{"compound": "LuHO", "space_group": "P21/c", "method": "DFT-r2SCAN", "bulk modulus [GPa]": 100}
{"compound": "monoclinic Ca3Mg5Zn10", "space_group": "Cc", "method": "DFT-r2SCAN", "bulk modulus [GPa]": 54}
{"compound": "tetragonal WTc4Si3 (111)", "space_group": "I4/mcm", "method": "DFT-r2SCAN", "E_surf [J m⁻²]": 2.40}
{"compound": "hexagonal MnCo6As4", "space_group": "P-6m2", "method": "DFT-r2SCAN", "remark": "the magnetic order is undecided", "maximum atomic magnetic moment μ_max [μB]": 4.18, "volume magnetization μ0M [T]": 0.63, "abs((N_↑ − N_↓)/(N_↑ + N_↓)) at EF [%]": 0.00, "FM stabilisation energy against the most favourable competing order [meV per magnetic atom]": 2}